{"compound": "Al(N(CH₃)₂)3* + RhCl₃* → Al(N(CH₃)₂)3Cl* + RhCl₂* on the Al/Rh-terminated RhAl(110) surface", "method": "RPBE//rev-vdW-DF2", "remark": "only an estimate, as no saddle converged", "activation energy relative to the separately adsorbed reactants [eV]": 0.58}
{"compound": "MoF* + H* → Mo* + HF* on the silicon-terminated (110) surface of Mo₃Si", "method": "r²SCAN+rVV10//rev-vdW-DF2", "remark": "the same calculation in rev-vdW-DF2 missed its lab check; the saddle is only one stage's, and another may be higher; DFT didn't follow the whole path; the top lies below the separated reactants or products", "activation energy relative to the separately adsorbed reactants [eV]": 1.57}